Calculated properties

Formula  System  Method  Remark  Net Ir growth per cycle (100 °C) [atoms/nm²]  Net Ir growth per cycle (200 °C) [atoms/nm²]  Net Ir growth per cycle (300 °C) [atoms/nm²]
thermal atomic layer deposition of Ir on Ir(111) from IrF6 and HCHO, with IrF6 dosed first  doses: 10 Pa for 2 s then 100 Pa for 10 s, with 5 s purges  a mean-field microkinetic model on optB88-vdW//rev-vdW-DF2 (worse than guessing on published processes)  this model missed its lab check; no growth of Ir; that may be false, as this functional puts deposition too far uphill  0.00  0.00  0.00